An osmium-on-hafnium substitution in monoclinic hafnium dioxide (P21/c, monoclinic) (total magnetization (μB): 1 for q = +3, 2 for q = +2) was studied in HSE06 hybrid DFT (remark: the host also self-traps holes; such energies were too low in their lab check), where its vertical photoionization energy for hole emission from charge state +3 equals 1.34 eV.